First-principles data

Compound  Space group  Theory  Remark  Energy of mixing from GeSi2N4 and HfSi2N4 in the Pm structure [meV/atom]
HfGeSi$_4$N$_8$  Pm  PET-OMat-S+D3(BJ) (machine-learned potential)  doubtful: the cell and its end members may not have kept one structure  23.61